Simulation summary

| Compound | Space group | Method | Remark | Mixing energy relative to MgPbSn4Se6 and MgPbSn4S6 in the P2/m structure [meV per atom] |
|---|---|---|---|---|
| MgPbSn4Se5S | Pm | HSE06 | doubtful: it includes the strain energy of another functional's geometry | -4.311 |
| MgPbSn4Se3S3 | P2/m | PBEsol | doubtful: the cell and its end members may not have kept one structure | 9.730 |